DFT results

Cd4 Hg1 Se4 Te1 (Imm2) was studied in PET-OMAD-S (machine-learned potential), where its lowest optical phonon at the zone centre (negative if imaginary) equals 24.05 cm⁻¹. Within DFT-HSE06, Al1 In1 Li2 S2 Se2 (P1) is found to have a lowest optical phonon at the zone centre (negative if imaginary) of 84.93 cm⁻¹. Ca2AlTaO6 (Fm-3m) was studied in SevenNet-l3i5 (machine-learned potential), where its lowest optical phonon at the zone centre (negative if imaginary) equals -184.7 cm⁻¹. CdHgSeTe (Pm) (-0.8% uniaxial strain along [001]) was studied in DFT-HSE06, where its computed band gap equals 0.50 eV. Ca1 Mg1 O2 (P4/nmm) was studied in DFT-HSE06, where its formation energy equals -2.70 eV/atom. Na2 Sb2 Th1 (P$\bar{3}$m1) was studied in DFT-HSE06, where its computed smallest direct gap equals 1.600 eV. Al3 Ru1 Sn2 Y3 (P$\bar{6}$2m) (at the lattice parameters of Sc$_3$RuAl$_3$Sn$_2$) was studied in DFT-HSE06, where its computed band gap equals 0.00 eV. Within DFT-HSE06, VPd3 (Pm-3m) is found to have a density of states within about 0.2 eV of the Fermi level of 0.708 states/eV per atom, a spin polarisation near the Fermi level of 35.17 % and a largest spin moment on one atom of 2.197 μB. Co2 Ge2 Zr1 (I4/mmm) ((110)-plane biaxial strain: -0.8%) was studied in r2SCAN+rVV10, where its volume equals 14.1 Å³/atom. Mg6TiO8 (Fm-3m) (-1.5% uniaxial strain along [001]) was studied in HSE06+BSE, where its binding energy of the lowest direct exciton equals 1.862 eV, its energy of the lowest bright exciton equals 3.870 eV and its refractive index at 589 nm with excitons equals 1.899. Ba1 Mg2 S2 Se1 (Immm) was studied in optB88-vdW, where its formation energy equals -1.76 eV/atom. Within r2SCAN-L, In2GeSTe2 (Fmm2) is found to have a density of states within about 0.4 eV of the Fermi level of 0.389 states/eV per atom. Within N12-SX, O2 S1 (P1) (at p = 1 GPa) is found to have a computed band gap of 4.26 eV. Within DFT-r2SCAN, In5AlAs3Bi3 (P3m1) (on the lattice of In5AlAs3Sb3) is found to have a lowest optical phonon at the zone centre (negative if imaginary) of 17.74 cm⁻¹. Within DFT-r2SCAN, TiAlO3 (R-3) (remark: without LO-TO splitting) is found to have a highest zone-center phonon frequency of 735 cm-1. MgSbO2F (P21/m) was studied in rVV10, where its lowest optical phonon at the zone centre (negative if imaginary) equals 86.82 cm⁻¹. Sn3Ge2S10 (P-3m1) (-0.8% biaxial strain in the (0001) plane) was studied in rVV10, where its volume equals 22.1 Å³/atom. Mo1 Ru3 (I4/mmm) was studied in optB86b-vdW, where its density of states within about 0.2 eV of the Fermi level equals 0.914 states/eV per atom and its mean Fermi velocity equals 4.957 10⁵ m/s. Mn1 Ta2 W3 (R$\bar{3}$m) was studied in r2SCAN+rVV10, where its net magnetic moment equals 0.44 μB/atom. Within LDA+SOC, H4 Pt1 Sr2 (I4/mmm) is found to have a lowest optical phonon at the zone centre (negative if imaginary) of 90.71 cm⁻¹. Rh1 Sn1 Zr6 (Pm$\bar{3}$) was studied in DFT-r2SCAN, where its volume equals 21.1 Å³/atom. K2 Pd1 S2 (Immm) was studied in rMGGAC, where its computed band gap equals 1.59 eV. Within DFT-PBEsol, Cd1 Cs1 P1 (P4/nmm) is found to have a lowest optical phonon at the zone centre (negative if imaginary) of 57.83 cm⁻¹. Within PET-OMat-S+D3(BJ) (machine-learned potential), Al4 N1 P3 (Amm2) is found to have a bulk modulus of 97 GPa.